First-principles data

FeBa₂SbO₆ (Fm-3m), temperature: 300, grain: 50 / Boltzmann equation in PET-OMat, on a structure that the potential relaxed and DFT didn't / proportion of lattice thermal conductivity due to interband phonon tunnelling at 300 K (Boltzmann transport, machine-learned interatomic potential) 6.87 % / Γ_4ph/Γ_total of heat-carrying modes (300 K, BTE, ML potential) 6.6 % / MFP below which phonons contribute 50% of κ_lat at 300 K (ML potential, BTE) 17.5 nm / lattice thermal conductivity κa at 300 K (Boltzmann transport, ML potential) 5.50 W/(m·K) / lattice thermal conductivity along the b axis at 300 K from the Boltzmann transport equation with a machine-learning potential 5.50 W/(m·K) / lattice thermal conductivity κL in the c direction at 300 K from the phonon BTE with a machine learning interatomic potential 5.50 W/(m·K)
V₂CaO₅ (Pmmn), temperature: 300 / Boltzmann equation in PET-OMat, on a structure that the potential relaxed and DFT didn't / proportion of lattice thermal conductivity due to interband phonon tunnelling at 300 K (Boltzmann transport, machine-learned interatomic potential) 7.68 % / Γ_4ph/Γ_total of heat-carrying modes (300 K, BTE, ML potential) 10.0 % / MFP below which phonons contribute 50% of κ_lat at 300 K (ML potential, BTE) 6.9 nm / lattice thermal conductivity κa at 300 K (Boltzmann transport, ML potential) 4.12 W/(m·K) / lattice thermal conductivity along the b axis at 300 K from the Boltzmann transport equation with a machine-learning potential 5.03 W/(m·K) / lattice thermal conductivity κL in the c direction at 300 K from the phonon BTE with a machine learning interatomic potential 2.61 W/(m·K)
Fe2GeO5 (Imm2), temperature: 300 / Boltzmann equation in PET-OMat, on a structure that the potential relaxed and DFT didn't / proportion of lattice thermal conductivity due to interband phonon tunnelling at 300 K (Boltzmann transport, machine-learned interatomic potential) 1.78 % / Γ_4ph/Γ_total of heat-carrying modes (300 K, BTE, ML potential) 7.8 % / MFP below which phonons contribute 50% of κ_lat at 300 K (ML potential, BTE) 46.0 nm / lattice thermal conductivity κa at 300 K (Boltzmann transport, ML potential) 27.40 W/(m·K) / lattice thermal conductivity along the b axis at 300 K from the Boltzmann transport equation with a machine-learning potential 8.72 W/(m·K) / lattice thermal conductivity κL in the c direction at 300 K from the phonon BTE with a machine learning interatomic potential 8.68 W/(m·K)
PtNiCdO₄ (Imma), temperature: 300, grain: 50 / Boltzmann equation in PET-OMat, on a structure that the potential relaxed and DFT didn't / proportion of lattice thermal conductivity due to interband phonon tunnelling at 300 K (Boltzmann transport, machine-learned interatomic potential) 0.99 % / Γ_4ph/Γ_total of heat-carrying modes (300 K, BTE, ML potential) 6.3 % / MFP below which phonons contribute 50% of κ_lat at 300 K (ML potential, BTE) 126.3 nm / lattice thermal conductivity κa at 300 K (Boltzmann transport, ML potential) 19.92 W/(m·K) / lattice thermal conductivity along the b axis at 300 K from the Boltzmann transport equation with a machine-learning potential 12.88 W/(m·K) / lattice thermal conductivity κL in the c direction at 300 K from the phonon BTE with a machine learning interatomic potential 13.84 W/(m·K)
In₂La₄O₉ (P2₁/c), temperature: 300 / Boltzmann equation in PET-MAD, on a structure that the potential relaxed and DFT didn't / proportion of lattice thermal conductivity due to interband phonon tunnelling at 300 K (Boltzmann transport, machine-learned interatomic potential) 55.11 % / Γ_4ph/Γ_total of heat-carrying modes (300 K, BTE, ML potential) 11.6 % / MFP below which phonons contribute 50% of κ_lat at 300 K (ML potential, BTE) 10.1 nm / lattice thermal conductivity κa at 300 K (Boltzmann transport, ML potential) 0.95 W/(m·K) / lattice thermal conductivity along the b axis at 300 K from the Boltzmann transport equation with a machine-learning potential 0.87 W/(m·K) / lattice thermal conductivity κL in the c direction at 300 K from the phonon BTE with a machine learning interatomic potential 0.88 W/(m·K)
LaSeS (Pnma), temperature: 300 / Boltzmann equation in PET-MAD, on a structure that the potential relaxed and DFT didn't / proportion of lattice thermal conductivity due to interband phonon tunnelling at 300 K (Boltzmann transport, machine-learned interatomic potential) 9.40 % / Γ_4ph/Γ_total of heat-carrying modes (300 K, BTE, ML potential) 4.6 % / MFP below which phonons contribute 50% of κ_lat at 300 K (ML potential, BTE) 14.8 nm / lattice thermal conductivity κa at 300 K (Boltzmann transport, ML potential) 1.97 W/(m·K) / lattice thermal conductivity along the b axis at 300 K from the Boltzmann transport equation with a machine-learning potential 1.53 W/(m·K) / lattice thermal conductivity κL in the c direction at 300 K from the phonon BTE with a machine learning interatomic potential 1.98 W/(m·K)
NdTlTe₂ (P6₃/mmc), temperature: 300 / Boltzmann equation in PET-OMat, on a structure that the potential relaxed and DFT didn't / proportion of lattice thermal conductivity due to interband phonon tunnelling at 300 K (Boltzmann transport, machine-learned interatomic potential) 11.19 % / Γ_4ph/Γ_total of heat-carrying modes (300 K, BTE, ML potential) 22.2 % / MFP below which phonons contribute 50% of κ_lat at 300 K (ML potential, BTE) 9.4 nm / lattice thermal conductivity κa at 300 K (Boltzmann transport, ML potential) 0.74 W/(m·K) / lattice thermal conductivity along the b axis at 300 K from the Boltzmann transport equation with a machine-learning potential 0.74 W/(m·K) / lattice thermal conductivity κL in the c direction at 300 K from the phonon BTE with a machine learning interatomic potential 0.43 W/(m·K)
MnCs₃O₃ (P-1), temperature: 300 / Boltzmann equation in PET-OMat, on a structure that the potential relaxed and DFT didn't / proportion of lattice thermal conductivity due to interband phonon tunnelling at 300 K (Boltzmann transport, machine-learned interatomic potential) 35.00 % / Γ_4ph/Γ_total of heat-carrying modes (300 K, BTE, ML potential) 16.0 % / MFP below which phonons contribute 50% of κ_lat at 300 K (ML potential, BTE) 3.5 nm / lattice thermal conductivity κa at 300 K (Boltzmann transport, ML potential) 0.63 W/(m·K) / lattice thermal conductivity along the b axis at 300 K from the Boltzmann transport equation with a machine-learning potential 0.51 W/(m·K) / lattice thermal conductivity κL in the c direction at 300 K from the phonon BTE with a machine learning interatomic potential 0.53 W/(m·K)
Mg2SeS (P3m1), temperature: 300 / Boltzmann equation in PET-MAD, on a structure that the potential relaxed and DFT didn't / proportion of lattice thermal conductivity due to interband phonon tunnelling at 300 K (Boltzmann transport, machine-learned interatomic potential) 0.29 % / Γ_4ph/Γ_total of heat-carrying modes (300 K, BTE, ML potential) 11.5 % / MFP below which phonons contribute 50% of κ_lat at 300 K (ML potential, BTE) 70.4 nm / lattice thermal conductivity κa at 300 K (Boltzmann transport, ML potential) 21.18 W/(m·K) / lattice thermal conductivity along the b axis at 300 K from the Boltzmann transport equation with a machine-learning potential 21.18 W/(m·K) / lattice thermal conductivity κL in the c direction at 300 K from the phonon BTE with a machine learning interatomic potential 15.33 W/(m·K)
CsCdGaTe3 (C2/c), temperature: 300 / Boltzmann equation in PET-MAD, on a structure that the potential relaxed and DFT didn't / proportion of lattice thermal conductivity due to interband phonon tunnelling at 300 K (Boltzmann transport, machine-learned interatomic potential) 27.86 % / Γ_4ph/Γ_total of heat-carrying modes (300 K, BTE, ML potential) 11.0 % / MFP below which phonons contribute 50% of κ_lat at 300 K (ML potential, BTE) 16.2 nm / lattice thermal conductivity κa at 300 K (Boltzmann transport, ML potential) 0.58 W/(m·K) / lattice thermal conductivity along the b axis at 300 K from the Boltzmann transport equation with a machine-learning potential 0.58 W/(m·K) / lattice thermal conductivity κL in the c direction at 300 K from the phonon BTE with a machine learning interatomic potential 0.29 W/(m·K)
GaAuSe₂ (Ibam), temperature: 300 / Boltzmann equation in PET-MAD, on a structure that the potential relaxed and DFT didn't / proportion of lattice thermal conductivity due to interband phonon tunnelling at 300 K (Boltzmann transport, machine-learned interatomic potential) 1.88 % / Γ_4ph/Γ_total of heat-carrying modes (300 K, BTE, ML potential) 16.1 % / MFP below which phonons contribute 50% of κ_lat at 300 K (ML potential, BTE) 20.3 nm / lattice thermal conductivity κa at 300 K (Boltzmann transport, ML potential) 4.75 W/(m·K) / lattice thermal conductivity along the b axis at 300 K from the Boltzmann transport equation with a machine-learning potential 0.51 W/(m·K) / lattice thermal conductivity κL in the c direction at 300 K from the phonon BTE with a machine learning interatomic potential 4.81 W/(m·K)
GaInCs₂Te₄ (C2/c), temperature: 300 / Boltzmann equation in PET-MAD, on a structure that the potential relaxed and DFT didn't / proportion of lattice thermal conductivity due to interband phonon tunnelling at 300 K (Boltzmann transport, machine-learned interatomic potential) 41.20 % / Γ_4ph/Γ_total of heat-carrying modes (300 K, BTE, ML potential) 14.7 % / MFP below which phonons contribute 50% of κ_lat at 300 K (ML potential, BTE) 14.9 nm / lattice thermal conductivity κa at 300 K (Boltzmann transport, ML potential) 0.30 W/(m·K) / lattice thermal conductivity along the b axis at 300 K from the Boltzmann transport equation with a machine-learning potential 0.28 W/(m·K) / lattice thermal conductivity κL in the c direction at 300 K from the phonon BTE with a machine learning interatomic potential 0.19 W/(m·K)
Al₂BeSiN₄ (Pmn2₁), temperature: 300 / Boltzmann equation in PET-MAD, on a structure that the potential relaxed and DFT didn't / proportion of lattice thermal conductivity due to interband phonon tunnelling at 300 K (Boltzmann transport, machine-learned interatomic potential) 0.28 % / Γ_4ph/Γ_total of heat-carrying modes (300 K, BTE, ML potential) 1.8 % / MFP below which phonons contribute 50% of κ_lat at 300 K (ML potential, BTE) 141.6 nm / lattice thermal conductivity κa at 300 K (Boltzmann transport, ML potential) 67.36 W/(m·K) / lattice thermal conductivity along the b axis at 300 K from the Boltzmann transport equation with a machine-learning potential 90.62 W/(m·K) / lattice thermal conductivity κL in the c direction at 300 K from the phonon BTE with a machine learning interatomic potential 88.91 W/(m·K)
NaCs₂Sb (R3m), temperature: 300 / Boltzmann equation in PET-MAD, on a structure that the potential relaxed and DFT didn't / proportion of lattice thermal conductivity due to interband phonon tunnelling at 300 K (Boltzmann transport, machine-learned interatomic potential) 6.43 % / Γ_4ph/Γ_total of heat-carrying modes (300 K, BTE, ML potential) 17.2 % / MFP below which phonons contribute 50% of κ_lat at 300 K (ML potential, BTE) 14.0 nm / lattice thermal conductivity κa at 300 K (Boltzmann transport, ML potential) 0.85 W/(m·K) / lattice thermal conductivity along the b axis at 300 K from the Boltzmann transport equation with a machine-learning potential 0.85 W/(m·K) / lattice thermal conductivity κL in the c direction at 300 K from the phonon BTE with a machine learning interatomic potential 0.57 W/(m·K)
VCuO₂ (R-3m), temperature: 300 / Boltzmann equation in PET-OMat, on a structure that the potential relaxed and DFT didn't / proportion of lattice thermal conductivity due to interband phonon tunnelling at 300 K (Boltzmann transport, machine-learned interatomic potential) 1.13 % / Γ_4ph/Γ_total of heat-carrying modes (300 K, BTE, ML potential) 17.5 % / MFP below which phonons contribute 50% of κ_lat at 300 K (ML potential, BTE) 17.0 nm / lattice thermal conductivity κa at 300 K (Boltzmann transport, ML potential) 13.06 W/(m·K) / lattice thermal conductivity along the b axis at 300 K from the Boltzmann transport equation with a machine-learning potential 13.06 W/(m·K) / lattice thermal conductivity κL in the c direction at 300 K from the phonon BTE with a machine learning interatomic potential 23.47 W/(m·K)
VTaGa₂Cs₂O₉ (P2₁/m), temperature: 300 / Boltzmann equation in PET-MAD, on a structure that the potential relaxed and DFT didn't / proportion of lattice thermal conductivity due to interband phonon tunnelling at 300 K (Boltzmann transport, machine-learned interatomic potential) 30.61 % / Γ_4ph/Γ_total of heat-carrying modes (300 K, BTE, ML potential) 18.6 % / MFP below which phonons contribute 50% of κ_lat at 300 K (ML potential, BTE) 7.6 nm / lattice thermal conductivity κa at 300 K (Boltzmann transport, ML potential) 1.06 W/(m·K) / lattice thermal conductivity along the b axis at 300 K from the Boltzmann transport equation with a machine-learning potential 1.34 W/(m·K) / lattice thermal conductivity κL in the c direction at 300 K from the phonon BTE with a machine learning interatomic potential 1.13 W/(m·K)